compound & space group & system & method & remark & result \\
\hline
corundum (Al$_{2}$O$_{3}$) & - & F-Cl pair (F$_{\mathrm{O}}$–Cl$_{\mathrm{O}}$) & HSE06 & - & pairing energy (energy released on pairing) for Fermi energy at mid-gap -0.18 eV; pairing energy (energy released on pairing) for neutral pair from neutral constituents 2.36 eV \\
baddeleyite-type HfO$_{2}$ & - & N-Lu pair (N$_{\mathrm{O}}$–Lu$_{\mathrm{Hf}}$) & PBE0 & the host may rearrange around Lu_Hf–N_O(+4); N_O(+5) may not be converged & pairing energy (energy released on pairing) for (Lu$_{\mathrm{Hf}}$–N$_{\mathrm{O}}$)$^{4+}$ formed from Lu$_{\mathrm{Hf}}^{-}$ + N$_{\mathrm{O}}^{5+}$ 1.33 eV \\
α-quartz SiO2 & P3221 & S on O's site next to a vacancy of O & PBE0 & S_O–v_O(+2) has rearranged away from the named sites; S_O–v_O(+2) may not be converged & pairing energy (energy released on pairing) for (S$_{\mathrm{O}}$–V$_{\mathrm{O}}$)$^{2+}$ formed from S$_{\mathrm{O}}^{0}$ + V$_{\mathrm{O}}^{2+}$ 0.87 eV \\
4H-SiC & P6$_{3}$mc & Si-S pair (Si$_{\mathrm{C}}$–S$_{\mathrm{C}}$) & HSE06 & - & pairing energy (energy released on pairing) for Fermi energy at the valence band edge -0.31 eV; pairing energy (energy released on pairing) for Fermi energy at mid-gap -0.01 eV; pairing energy (energy released on pairing) for Fermi energy at the conduction band edge -0.02 eV; pairing energy (energy released on pairing) for neutral pair from neutral constituents -0.02 eV \\
baddeleyite (ZrO$_{2}$) & - & Sr-Mg pair (Sr$_{\mathrm{Zr}}$–Mg$_{\mathrm{Zr}}$) & r2SCAN & the host may rearrange around Mg_Zr–Sr_Zr(-2) & pairing energy (energy released on pairing) for (Mg$_{\mathrm{Zr}}$–Sr$_{\mathrm{Zr}}$)$^{2-}$ formed from Mg$_{\mathrm{Zr}}^{0}$ + Sr$_{\mathrm{Zr}}^{2-}$ 1.25 eV \\
HfZrO4 & Pc & F on O's site next to Si on Hf's site, an ordered alloy & r2SCAN & - & pairing energy (energy released on pairing) for (F$_{\mathrm{O}}$–Si$_{\mathrm{Hf}}$)$^{+}$ formed from F$_{\mathrm{O}}^{+}$ + Si$_{\mathrm{Hf}}^{0}$ 0.71 eV \\